ordered Si0.5Ge0.5 (P3m1, #156), +0.75% uniaxial strain along [0001]
functional: HSE06@PBE
calculated direct gap Eg,dir: 1.056 eV

B2PN (P-4m2)
functional: PBE
volume: 8.8 A^3/atom

WPCl, 2D form, +1% biaxial strain in its plane
functional: PET-OMAD-S (machine-learned potential)
energy relative to the unstrained structure: 2.170 meV atom⁻¹
avg. in-plane σ2D (tension > 0): 1.205 N/m

Hf3CN2 (C2/m, #12), C2/m order with 39% unlike pairs
functional: AM05
remark: doubtful: it includes the strain energy of another functional's geometry
total energy with respect to the C2/m configuration with 44% unlike-atom pairs: 5.822 meV atom⁻¹

KNaNiF4 (Fmm2, #42), -1% biaxial strain in the (110) plane
functional: r2SCAN
cell length a: 5.517 Å
lattice parameter b: 5.624 Å
lattice parameter c: 12.28 Å
theoretical density: 3.431 g/cm3
average distance from each atom to its closest neighbor: 2.090 Å
shortest K–neighbor distance in the first coordination shell: 2.421 Å

InGa2Al2P5 (R3m, #160)
functional: r2SCAN
volume: 21.4 A^3/atom

LiLaSn2O6 (Fm-3m)
functional: HSE06@PBE
calculated direct gap Eg,dir: 3.133 eV

Ba3ZrTi2O9 (P4mm, #99), +3% uniaxial strain along [100], other dimensions held
functional: PBEsol
energy relative to the unstrained structure: 9.848 meV atom⁻¹
uniaxial stress (tension positive): 7.866 GPa

TiVO4 (P21/m, #11), -4.5% biaxial strain in the (100) plane
functional: PBE
maximum spin magnetic moment on a single atom: 0.935 Bohr magnetons

Ga4P2AsSb (P-42m)
functional: AM05
formation energy from the elements: -0.27 eV/atom

Ir3CuAl12 (Pmm2)
functional: PET-OMat-S (machine-learned potential)
volume: 15.6 A^3/atom

TiPt2Pd (P4mm, #99), on the lattice of TiCo2Pd
functional: PBE
average vF: 3.992 10⁵ m/s
spin polarisation in the vicinity of the Fermi level: 5.78 %

Cd2ZnSeTe2 (P3m1, #156)
functional: revPBE+D3(BJ)
formation energy from the elements: -0.26 eV/atom

Fe2PtPd (Pmm2), spins ferromagnetic
functional: PBEsol
cell length a: 3.769 Å
lattice parameter b: 3.774 Å
lattice parameter c: 11.20 Å
theoretical density: 12.92 g/cm3
average distance from each atom to its closest neighbor: 2.625 Å

Cs2Ni3P2I2 (Fmm2, #42), at 1 GPa
functional: LDA
orientationally averaged effective hole mass (harmonic average): 2.911 m0

L12 Ni3Ge, at 8 GPa
functional: AM05
remark: doubtful
D(E) averaged from about 0.2 eV below to about 0.2 eV above EF: 0.471 states/eV per atom

La2PbHfO6 (R-3)
functional: r2SCANh
calculated direct gap Eg,dir: 3.744 eV

Sn7Si5 (P3m1, #156), +2.4% uniaxial strain along [11-20]
functional: BLYP
remark: doubtful: the k-mesh, or the interpolation on it, may be too coarse
D(E) averaged from about 0.4 eV below to about 0.4 eV above EF: 0.175 states/eV per atom

VPtS2Se2 (P-3m1, #164)
functional: LDA
D(E) averaged from about 0.2 eV below to about 0.2 eV above EF: 0.419 states/eV per atom
spin polarisation in the vicinity of the Fermi level: 11.05 %
maximum spin magnetic moment on a single atom: 0.797 Bohr magnetons

Ti2Ru4PtAl3 (R3m, #160), -1.5% uniaxial strain along [0001]
functional: r2SCAN+rVV10
volume: 13.7 A^3/atom

Nb2CGa MAX phase (P63/mmc)
functional: PBE
volume: 14.7 A^3/atom

Cd5HgSe6 (P3m1, #156)
functional: PET-OMat-S (machine-learned potential)
remark: without LO-TO splitting
ω_max(Γ): 183 1/cm

W3MoO12 (Pmmm), -1% uniaxial strain along [100]
functional: CHGNet 0.3.0 (machine-learned potential)
energy relative to the unstrained structure: 2.117 meV atom⁻¹
uniaxial stress (tension positive): -4.838 GPa

SnGeSi2O8 (Imm2, #44), +2.4% biaxial strain in the (100) plane
functional: HSE06@PBE
calculated direct gap Eg,dir: 3.971 eV